* SiH3N(CH3)2 adsorbed on Si-terminated C54-TiSi2(111) precovered with 3.9 (Cp) per nm², 1.82 nm² cell: rev-vdW-DF2 (remark: it may split as it lands; the layer has a lower arrangement that the search missed) d(C–N) in the adsorbate 1.46 angstrom, d(N–Si) in the adsorbate 1.73 angstrom, d_max(Si-H) within the adsorbate 1.50 angstrom
* Ni(dmap) adsorbed on Al-terminated NiAl(100), dmap: 1-dimethylamino-2-propoxide: rev-vdW-DF2 d(C–N) in the adsorbate 1.49 angstrom